DFT results

the reaction Rh(acac)(CO)2* → Rh(CO)2* + acac* on Rh(211) precovered with 7.9 O per nm², 1.78 nm² cell, acac: acetylacetonate | rev-vdW-DF2 (remark: the surface itself rearranges; DFT didn't follow the whole path) | Rh-O distance in the transition state (breaking bond) 2.27 Å | magnitude of the transition state's imaginary frequency (rigid slab) 31 cm-1 | net Bader charge on the adsorbate in the transition state 0.02 e | zero-point correction to the forward barrier -0.08 eV